yttrium scandium nitride YScN2 (space group Cmmm), O_N (site 4 of 4), substitution level 1/24 / r²SCAN+rVV10 / ΔE_sub -3.26 eV
CuIn (space group P63/mmc), Sn substituting for In, 1 in 12 / DFT (PBEsol) / ΔE_sub -0.01 eV
cesium mercury tin sulfide Cs2Hg3Sn2S8 (space group P-1), Ga_Hg (3-fold site), substitution level 1/6 / DFT (r2SCAN) / ΔE_sub -0.51 eV
Hf3ZrS2Se6 (space group P3m1), P substituting for S (site 1 of 2), 1 in 8 / DFT (PBEsol) (remark: doubtful: it includes the strain energy of another functional's geometry) / ΔE_sub 2.36 eV
tantalum phosphide TaP (space group I4_1md), Sc_Ta, substitution level 1/18 / BLYP (remark: doubtful: it includes the strain energy of another functional's geometry) / ΔE_sub -0.37 eV
La8CoCu2 intermetallic (space group C2/m), Ni_Cu, substitution level 1/6 / BEEF-vdW (remark: doubtful: it includes the strain energy of another functional's geometry) / ΔE_sub -0.36 eV
2H-WTe2 (space group P63/mmc), As substituting for W, 1 in 8 / DFT (PBEsol) (remark: doubtful: it includes the strain energy of another functional's geometry) / ΔE_sub 1.98 eV
Ga7P4As3 (space group Cm), Si_Ga (site 7 of 7), substitution level 1/14 / PET-MAD-S 1.6 (machine-learned potential) / ΔE_sub 0.85 eV
Zr2Ti3Ni2 (space group C2/m), Au substituting for Ni, 1 in 8 / DFT (r2SCAN) / ΔE_sub -0.02 eV
cesium bismuth oxide CsBiO2 (space group C2/c), Sb_Bi, substitution level 1/8 / r²SCAN+rVV10 / ΔE_sub -0.67 eV
Cd3HgZn2Te6 (space group Pm), P substituting for Te (next to 1 Cd and 3 Zn), 1 in 12 / hybrid DFT (HSE06) (remark: doubtful: it includes the strain energy of another functional's geometry) / ΔE_sub 1.89 eV
yttrium cobalt phosphide YCo2P2 (space group P4/nmm), Zn_Co (4-fold site), substitution level 1/16 / DFT (PBEsol) / ΔE_sub 1.14 eV
hafnium niobium phosphide HfNb2P (space group Cmcm), Ti_Hf, substitution level 1/6 / vdW-DF2 (remark: doubtful: it includes the strain energy of another functional's geometry) / ΔE_sub 0.29 eV
CaMgAg4 intermetallic (space group F-43m), Au_Mg, substitution level 1/4 / DFT (r2SCAN) / ΔE_sub -0.30 eV
Ga4As3Bi (space group P-43m), Sb_Bi, substitution level 1/4 / PET-OMat-S (machine-learned potential) / ΔE_sub -0.57 eV
TiRhZn intermetallic (space group P-3m1), Hf_Ti, substitution level 1/12 / DFT (PBEsol) / ΔE_sub 0.07 eV